Simulation summary

* YInO3 (11-20) on top of HfS2 (0001): r2SCAN+rVV10 with HSE06 band edges valence band offset (YInO3 relative to HfS2) 0.40 eV, conduction band offset (YInO3 relative to HfS2) 2.13 eV
* SiGe (100) contacted by AuAl2: r²SCAN interface energy E_int 1.08 J m-2